Q: What does DFT-r2SCAN give for BrClMgNa₄Te₂ (I4mm) (remark: doubtful: it includes the strain energy of another functional's geometry)?
A: The energy of mixing from Na4MgTe2Cl2 and Na4MgTe2Br2 in the I4/mmm structure is -1.309 meV/atom.